Simulation summary

crystal	system	theory	remark	¹⁷O quadrupole coupling constant (C_Q) [MHz]
amorphous In2O3	O atom (bonded to 4 In; 3.16 Å from the defect) at interstitial H (charge +1; as a hydroxyl; nearest metals In at 2.5 Å, In at 2.6 Å, In at 2.7 Å, In at 2.7 Å and In at 2.7 Å)	HSE06 on r2SCAN geometries	such values missed their lab check; a learned potential made the glass; the sign means little, as η is near 1	2.39